Computed values

Formula & Symmetry & System & Theory & Remark & Result \\
\hline
W (110), bare & - & reaction HfCp2Me2 → Hf(C5H5)2Me* + Me* (HfCp2Me2 = bis(cyclopentadienyl)dimethylhafnium) at a full inhibitor layer of acetylacetone (enol) (bound by Hacac → C5H7O2* + ½ H2; 2.7 per nm²), less one molecule per cell,, 1.48 nm² supercell, gas pressure 10 Pa & transition-state theory on rev-vdW-DF2//r2SCAN+rVV10 & not checked against measurements; no saddle was found; the product can fall back, so it assumes a further step that takes 1 s; the products lie above the transition state; with estimated vibrations & log10(net TOF / s⁻¹) at 150 °C, without competing reactions -11.4; log10(net TOF / s⁻¹) at 250 °C, without competing reactions -9.3; log10(net TOF / s⁻¹) at 350 °C, without competing reactions -9.9 \\
non-crystalline InGaZnO₄ formed by cooling at 3 kelvin per picosecond & - & Zn atom (neighbours O at 1.91, 1.93, 2.00 and 2.16 Å; H at 1.67 Å; nearest metal Zn at 2.81 Å; 1.67 Å from the defect) at interstitial H (charge 0; as H on metal; nearest metals Zn at 1.7 Å, Zn at 1.7 Å, Ga at 2.8 Å, In at 3.1 Å and In at 3.2 Å) & LAK on r2SCAN geometries & a learned potential made the glass; the structure isn't a minimum in HSE06; the isotropic part lacks core polarization; this form is never the stable one in HSE06 & a_iso(⁶⁷Zn) -59.7 MHz; smallest-magnitude principal value of the ⁶⁷Zn hyperfine tensor -47.5 MHz; principal value of A(⁶⁷Zn) with the second-largest magnitude -50.6 MHz; largest-magnitude principal component of the zinc-67 hyperfine interaction -81.0 MHz \\
bare monoclinic HfO2(-111) & - & O atom (bonded to C; 5.3 Å above the adsorbate-free surface's top heavy atom) of intact adsorbed Mo(CO)6, coverage 0.76 per nm² & PBEsol ΔSCF on r2SCAN+rVV10 geometries & not checked against measurements & core-level O 1s binding-energy shift (relative to O bonded to C in gaseous hexacarbonylmolybdenum) -1.92 eV \\
O vacancy in a stack of orthorhombic Hf0.5Zr0.5O2 between W(001) electrodes & - & site coordinated to 1 W and 2 Zr, 1.9 Å from the electrode's surface plane at interface 2, 7.5×10¹³ cm⁻² & r²SCAN & one site in one model; not checked against measurements & E_form (EF = electrode Fermi level, μ referenced to molecular O₂) 5.50 eV; gettering energy of this site's O into interior interstitial sites of the electrode (negative = favorable) 5.11 eV; E(O moved to nearer interface) − E(O at this site) 0.51 eV \\
clean TiN(100) & - & WCl5 adsorbed, 1.16 nm² surface unit cell & r2SCAN+rVV10 & not checked against measurements & energy change on adsorption of the intact molecule (negative if bound) -5.82 eV \\
a-TiO₂ slab with 4.1 surface OH per nm² & - & TiCl4 adsorbed on a full inhibitor layer of aniline (bound by aniline + OH* → C6H6N* + H2O; 2.7 per nm²), less one molecule per cell,, 1.46 nm² supercell, gas pressure 10 Pa & transition-state theory on r2SCAN+rVV10 & not checked against measurements; one patch of a glass that a learned potential made; with estimated vibrations & log10(equilibrium coverage) of the molecularly adsorbed species at 250 °C, as a fraction of sites and with reactions neglected 0.0 \\
NHNH(ads) → 2 NH(ads) on Mo(111) & - & - & harmonic transition-state theory on RPBE//rev-vdW-DF2 & - & log10 k_fwd (s⁻¹) at 200 °C 9.1; log10 k_fwd (s⁻¹) at 300 °C 9.8; log10 k_fwd (s⁻¹) at 400 °C 10.3; log10 of the reverse rate constant in s⁻¹ at 300 °C, per site at unit coverages -5.6; log10 of the fraction of gas-phase collisions with the surface that lead to reaction at 300 °C 0.0 \\
amorphous Al₂O₃ surface with OH at an areal density of 7.2 nm⁻² & - & Cl atom (bonded to In, and to Al of the surface) of intact adsorbed InCl3, θ = 0.90 nm⁻² & HSE06 ΔSCF on r2SCAN+rVV10 geometries & not checked against measurements; one small patch, and a learned potential made the glass; the surface is metastable, as it has a lower form; a bond of the surface opens & ΔBE(Cl 2p3/2) vs. Cl bonded to In in InCl₃(g) -2.33 eV \\
a free-standing (010) film of 5 cation layers cut from non-polar orthorhombic (Pbcn) Hf0.5Zr0.5O2 & - & indexed on a 4.9 × 5.7 × 5.2 Å cell, Hf and Zr in alternate planes, bare & LDA on r2SCAN+rVV10 geometries & not checked against measurements & surface energy γ (mean of both faces) 1.51 J m⁻²; ΔE_tot w.r.t. the bulk P21/c phase 679.7 meV per cation; parent bulk phase energy with the monoclinic (P21/c) bulk set to zero 194.4 meV per cation; absolute difference in E_vac between the top and bottom surfaces 0.20 eV \\
amorphous oxide of Ga and Zn in the atomic ratio 2:1 & - & O atom (bonded to 3 Ga; 3.03 Å from the defect) at an O vacancy (charge +2; the missing O was bonded to 2 Ga and 2 Zn; nearest metals Ga at 1.8 Å, Zn at 2.3 Å, Zn at 2.6 Å, Ga at 2.6 Å and Zn at 3.0 Å) & r²SCAN & not checked against measurements; a learned potential made the glass; includes a lasting rearrangement of the glass; without the cell's charged background, about 0.2 eV higher per unit of positive charge; with the core hole its sign may differ & initial-state O 1s binding energy relative to the average for oxygen in the defect-free film 0.64 eV; ΔEB(O 1s, initial state) with respect to the same site in the defect-free cell 0.22 eV \\
supported Co_3 cluster on 1L HfS₂ (1T polytype) & - & adsorbed without reacting with the surface & rev-vdW-DF2 & the same calculation in r2SCAN+rVV10 missed its lab check; rests on an intact structure that is metastable against reacting with the surface & energy of the heaped or upright form less the flat-lying form 2.06 eV \\
CuI adsorbed on Al-terminated θ-CuAl2(001) precovered with 10.9 Al per nm² & - & 1.46 nm² surface supercell & rev-vdW-DF2 & this method missed its lab check on clean surfaces; an adsorbed state may be short-lived; it may split as it lands & adsorption energy, with more negative values meaning stronger binding -3.60 eV; weakening of adsorption relative to the clean surface (positive if weaker) -0.41 eV \\
rock-salt AlN co-doped with 12.5 at.% B and 12.5 at.% Y (cation basis) & - & fully relaxed Al₃₆B₆Y₆N₄₈ supercell, one special quasi-random structure & LDA & not checked against measurements & unit-cell parameter a 4.176 Å \\
elementary step Si₃H₈* + I* → SiH₃SiH₂SiH₂* + HI* on TiSi(210) with Si termination (b < c < a setting) & - & - & rev-vdW-DF2 & not checked against measurements; an adsorbate has partly split & ΔE of reaction with adsorbates at infinite separation 0.83 eV \\
amorphous 5:1:6 indium-gallium-zinc oxide & - & O atom (bonded to 1 In and 3 Zn; 3.51 Å from the defect) at an O vacancy holding one H (charge -1; as H on metal; the missing O was bonded to 1 In, 1 Ga and 2 Zn; nearest metals Zn at 1.9 Å, Ga at 1.9 Å, In at 2.2 Å, Zn at 2.3 Å and Zn at 3.4 Å) & r²SCAN & such values missed their lab check; a learned potential made the glass; it may ionize in a larger cell; metals trap two of the electrons, and in HSE06 such forms are almost never as stable as charge +1 & ¹⁷O quadrupole coupling constant (C_Q) -0.96 MHz; electric field gradient asymmetry parameter 0.72 \\
α-quartz SiO₂(0001) with a surface F density of 9.7 nm⁻² & - & etch step (*O)2SiF2 + CH3F(g) → (*O)SiF3 + *OCH3 (CH3F breaking the Si-O back bond), 1.44 nm² supercell & transition-state theory on rev-vdW-DF2//r2SCAN+rVV10 & r2SCAN+rVV10 missed its lab check on barriers & log base 10 of the number of barrier crossings per second per open site from the gas at 25 °C and 1 Torr -40.7; log base 10 of the number of barrier crossings per second per open site from the gas at 250 °C and 1 Torr -22.7; log base 10 of the number of barrier crossings per second per open site from the gas at 600 °C and 1 Torr -12.8; log₁₀[k(25 °C)/s⁻¹] for reaction from the adsorbed complex -33.0; log₁₀[k(250 °C)/s⁻¹] for reaction from the adsorbed complex -14.2 \\
dissociation of MoCl₃(NH₂)⁻ into MoCl₂(NH₂)⁻ and Cl in the gas phase & - & - & ωB97M-V//ωB97X-D3(BJ) & not checked against measurements & 0 K dissociation energy 4.26 eV \\
zinc-blende GaAs & F-43m & Si on As's site next to a vacancy of As, charge 0, atom: Ga with 1 Si at 2.34 Å and 2 As at 2.42 Å, 2.3 Å from the defect & PBEsol ΔSCF on r2SCAN geometries & such values missed their lab check, which had only other elements; one k-point can split like atoms by about 0.3 eV & Ga 2p core-electron binding energy shift (ΔCEBE) relative to the pristine lattice -0.06 eV \\
amorphous ZrSiO4 & - & reaction Si-O + H2O → Si-OH + H-O of one molecule with one Si-O bond, at one 1.67 Å bond picked as typical, with the attacked Si bonded to 4 O, and the leaving O to 1 Si and 2 Zr at angles of 126° and 129° to the bond & r2SCAN+rVV10 & barely checked against measurements; a learned potential made the glass; other bonds change too; probably about 0.2 eV too low, to judge by coupled cluster on molecules; the search is unsure in glasses with a metal; the attacked bond doesn't fully break & relative TS energy ΔETS (w.r.t. the gas-phase reactant and guest-free glass) 1.14 eV \\
Cd–Sn pair (neutral atoms, isolated) & - & lowest-energy state found, zero impact parameter, as a function of c.m. collision energy & scalar-relativistic r2SCAN & not checked against measurements & r_min(E = 1000 eV) 0.721 Å; r_min(E = 3000 eV) 0.521 Å \\
N–Se pair (neutral atoms, isolated) & - & lowest potential curve found, separated-atom asymptote set to zero & scalar-relativistic MP2 & not checked against measurements & energy relative to the separated atoms at R = 0.4 Å 955.3 eV; energy relative to the separated atoms at R = 0.45 Å 683.2 eV; energy relative to the separated atoms at R = 0.5 Å 500.8 eV; energy relative to the separated atoms at R = 0.7 Å 174.1 eV; energy relative to the separated atoms at R = 0.8 Å 106.2 eV; energy relative to the separated atoms at R = 0.9 Å 62.03 eV \\
aqueous cleavage of the Hf-O bond of Hf(OH)3-OTi(OH)3 (a cluster model of doped or mixed HfO2) by F⁻ & - & explicit solvation by 3 further H2O, 1 mol dm⁻³ etchant, mechanism in which the metal first coordinates the new ligand & LC-ωPBE-D3(BJ)/SMD//B3LYP-D4 & this method missed its lab check; includes the metal's uptake of water; the metal may hold too few waters; forms with a further bridge, which can be much lower, were left out & Gibbs free energy of the product complex relative to the separated reactants at 25 °C -38.0 kJ mol⁻¹ \\
amorphous 1:1:2 indium-gallium-zinc oxide & - & Zn atom (neighbours O at 1.93, 1.94, 1.94 and 2.33 Å; nearest metal Ga at 2.82 Å; 2.37 Å from the defect) at an O vacancy (charge +2; the missing O was bonded to 2 Ga and 1 Zn; nearest metals Ga at 2.1 Å, Zn at 2.4 Å, Zn at 3.1 Å, Ga at 3.2 Å and Zn at 3.5 Å) & HSE06 on r2SCAN geometries & such values missed their lab check; a learned potential made the glass & ⁶⁷Zn quadrupole coupling constant (C_Q) 39.0 MHz; electric field gradient asymmetry parameter 0.23 \\
Al₃Ni₂ & P3̄m1 & aluminum vacancy & r²SCAN & not checked against measurements & migration volume ΔVm along [001] 1.9 Å^3; effective attempt frequency from the Vineyard formula, c direction 12 THz; magnitude of the imaginary frequency at the saddle point along c 4.2 THz \\